{"compound": "L21 MnRh2Al(110)", "system": "thickness t = 4.2 Å", "method": "r²SCAN", "mean distance to the closest neighbouring atom [Å]": 2.526, "slab thickness d between the centres of the outermost atoms [Å]": 2.403, "closest atom–atom distance [Å]": 2.500}
{"compound": "HfZr2S6", "space_group": "P-31m", "system": "2D form, 1-layer-thick film", "method": "HSE06+D3", "mean distance to the closest neighbouring atom [Å]": 2.541, "distance between the outermost atomic planes [Å]": 2.874, "lattice parameter along the a axis [Å]": 6.324}
{"compound": "LuFe4Ge2", "system": "(100) film, about 10 Å thick, with Pb for the outermost Ge", "method": "GGA-PBEsol", "mean distance to the closest neighbouring atom [Å]": 2.402, "distance between the outermost atomic planes [Å]": 11.53, "nearest-neighbour distance from a substitution site to the rest of the slab [Å]": 2.667}
{"compound": "BaNiSi(100)", "space_group": "P4/nmm", "system": "thickness t = 8.0 Å", "method": "r²SCAN", "mean distance to the closest neighbouring atom [Å]": 2.543, "slab thickness d between the centres of the outermost atoms [Å]": 6.359, "closest atom–atom distance [Å]": 2.210}
{"compound": "VMn5Ga4(110)", "space_group": "P4/mmm", "system": "thickness t = 6.0 Å", "method": "GGA-PBEsol", "remark": "doubtful", "mean distance to the closest neighbouring atom [Å]": 2.500, "slab thickness d between the centres of the outermost atoms [Å]": 4.701, "closest atom–atom distance [Å]": 2.402}
{"compound": "Ba2Au5Ga(100)", "space_group": "I4mm", "system": "thickness t = 16.3 Å", "method": "r²SCAN", "mean distance to the closest neighbouring atom [Å]": 2.775, "slab thickness d between the centres of the outermost atoms [Å]": 16.19, "closest atom–atom distance [Å]": 2.515}
{"compound": "LaPtAuGa2", "space_group": "P4/nmm", "system": "(110) surface, 4.4 Å film", "method": "r²SCAN", "mean distance to the closest neighbouring atom [Å]": 2.564, "slab thickness d between the centres of the outermost atoms [Å]": 3.204, "closest atom–atom distance [Å]": 2.444}
{"compound": "ScPd2Ga(10-10)", "space_group": "P6_3/mmc", "system": "thickness t = 11.1 Å", "method": "r²SCAN", "mean distance to the closest neighbouring atom [Å]": 2.584, "slab thickness d between the centres of the outermost atoms [Å]": 9.713, "closest atom–atom distance [Å]": 2.504}
{"compound": "BiGaO3(100)", "space_group": "Pnma", "system": "thickness t = 8.4 Å", "method": "HSE", "mean distance to the closest neighbouring atom [Å]": 1.984, "slab thickness d between the centres of the outermost atoms [Å]": 7.561, "closest atom–atom distance [Å]": 1.862}
{"compound": "V4MoMn5", "space_group": "P4/mmm", "system": "(101) surface, 11.2 Å film", "method": "r²SCAN", "mean distance to the closest neighbouring atom [Å]": 2.378, "slab thickness d between the centres of the outermost atoms [Å]": 10.37, "closest atom–atom distance [Å]": 2.214}
{"compound": "V4Cr5", "space_group": "I4/mmm", "system": "(110) surface, 6.1 Å film", "method": "r²SCAN", "mean distance to the closest neighbouring atom [Å]": 2.430, "slab thickness d between the centres of the outermost atoms [Å]": 3.974, "closest atom–atom distance [Å]": 2.401}
{"compound": "TiNbRu3Al(010)", "space_group": "Amm2", "system": "thickness t = 6.4 Å", "method": "r²SCAN", "mean distance to the closest neighbouring atom [Å]": 2.603, "slab thickness d between the centres of the outermost atoms [Å]": 4.405, "closest atom–atom distance [Å]": 2.567}